Simulation summary

- β-Si3N4(0001) with 6.0 OH and 6.0 NH per nm², ordered monolayer of the silanetriol C11H27NO3Si (O-H* + R-Si(OH)3 → O-Si(OH)2R* + H2O, R = 11-aminoundecyl), 2 molecules per nm², 1 per cell: rev-vdW-DF2 (remark: not checked against measurements; the silanes aren't cross-linked; the uncoated surface has a lower, rebuilt form) energy change per molecule on reaction of the gas with the uncoated surface (negative if energy is released) -1.56 eV, ΔE$_{rxn}$ per unit area (vs uncoated surface + gas, negative if exothermic) -3.1 eV/nm²
- indium gallium oxide (amorphous, 1 In per 2 Ga), Ga atom (bonded to 4 O at 1.83 to 1.88 Å), defect-free, melt-quenched sample 4: HSE06 on r2SCAN geometries (remark: such values missed their lab check; a learned potential made the glass; the sign means little, as η is near 1) nuclear quadrupole coupling constant C_Q of ⁷¹Ga 12.4 MHz
- interstitial O in amorphous InGaZnO4 of low density (5.53 g/cm³), at a site where it rests at charge 0 as a peroxide ion, with O bonded to Zn at 2.00 Å, In at 2.16 Å, and O bonded to Zn at 2.06 Å, Zn at 2.11 Å, In at 2.28 Å: r²SCAN (remark: a learned potential made the glass; not checked against measurements, and a related check on crystals missed; one site in one model; includes a lasting rearrangement of the glass) (0/2-) transition level above the valence band 0.60 eV
- dissociation of adsorbed Si$_2$H$_6$ into SiH$_3$SiH$_2$* and H* on Si-terminated CoSi$_2$(111) bearing 3.4 acetylacetonate per nm², 1.49 nm² cell, acac: acetylacetonate: RPBE//rev-vdW-DF2 (remark: the layer has a lower arrangement that the search missed; the surface itself rearranges; the layer rearranges into a higher form than its reference, and a lower one may exist; the reactant is unbound in this method, so this means little) forward barrier E$_a$,fwd, referenced to the adsorbed reactant 2.46 eV
- initially bare cubic TaN(100), then modified (N replaced by 3 F: 2.6 per nm²), recoil ejection of F from the surface, kick along the outward normal to the F atom, which has 1 F-Ta bond to the surface and is outermost, 0.77 nm² cell at 0 K, one trajectory after a recoil of 6.487 eV: r2SCAN molecular dynamics (remark: the fragment may still share charge with the slab where its flight was stopped) F rise (t = 6.93 fs) 0.53 Å, F rise (t = 15.22 fs) 1.06 Å, F rise (t = 23.66 fs) 1.51 Å, F rise (t = 35.86 fs) 2.04 Å, F rise (t = 49.9 fs) 2.57 Å
- near-interface V_Ga at Al$_2$SiO$_5$/GaN(0001), 0.8 Å into the GaN from interface 1, the Ga face, (0001), of GaN against Al2SiO5, at a site bonded to 3 N + 1 O, Fermi level at the VBM of GaN, against α-Ga: HISS (remark: one site in one model; the defect moves or rebonds away from this site; includes a wider rearrangement of the stack; not converged with the cell's size; a hybrid's energy for a metal is a doubtful reference; not checked against measurements) E^f (q = +4) 2.18 eV, E^f (q = +3) 2.77 eV, E^f (q = +2) 4.56 eV
- PH$_3$ on the bare (11$\bar{2}$0) face of 4H-SiC, undissociated, 0.93 molecules/nm²: rev-vdW-DF2//r2SCAN+rVV10 (remark: the same calculation in r2SCAN+rVV10 missed its lab check; at best metastable, as a reacted form is lower in r2SCAN+rVV10) adsorption energy (negative if bound) -1.28 eV
- hydrogen interstitial (H_i) in a-Ga-Sn-Zn-O with Ga:Sn:Zn = 1:2:4: HSE06 (relaxed in HSE06) (remark: a learned potential made the glass; not checked against measurements; the RPA puts such levels lower in energy) site-to-site standard deviation of the +1/-1 thermodynamic transition level 0.25 eV, site-to-site standard deviation of the +1/-1 thermodynamic transition level, allowing any energy-lowering hop in each charge state 0.25 eV, standard deviation across defect sites of the +1/-1 thermodynamic transition level (non-hydride configurations excluded at charge -1) 0.18 eV
- V_Si near the Si$_3$N$_4$/Si(111) interface, d = 0.7 Å into Si from interface 1, site coordinated by 1 N and 3 Si atoms: HISS (remark: one site in one model; one charge is only metastable; a nearby site is lower; a lower state of another sort isn't counted; the same calculation in HSE06 missed its lab check) -1/-2 trap level above the silicon valence band edge 1.70 eV
- tetragonal (P42/nmc) HfO$_2$ co-doped with 3.12 at.% Ba and 6.25 at.% Nb (cation basis), zero stress, one Hf$_{29}$Nb$_2$BaO$_{64}$ special quasirandom structure (SQS): r2SCAN+rVV10 (remark: this method missed its lab check; the tetragonal cell is distorted, and is tetragonal only on average) E − E_Pca2_1 43.1 meV per formula unit
- InP (F-43m), ordered alloy with C on 1 of 8 In sites, neutral In7CP8 cell of symmetry R3m: r²SCAN lattice constant a$_{avg}$ expressed for the parent unit cell 5.810 Å, averaged lattice parameter α (host-cell basis) 88.21 °, average angle β of the host's unit cell 88.21 °, mean interaxial angle γ of the host cell 88.21 °, C site moment, m(C) 0.23 μ_B
- BN (F-43m), Mg on B's site next to interstitial H, charge -1, spin 1/2, about C3v symmetry, nucleus: Mg with 1 H at 1.67 Å and 4 N at 1.80 to 1.85 Å, part of the defect, 1.67 Å from the atom with the most spin: DD-PBE0 on HSE06 geometries (remark: this charge is never the stable one) ²⁵Mg nuclear quadrupole coupling constant -11.3 MHz, net unpaired spin inside the atomic Voronoi polyhedron 0.016 electrons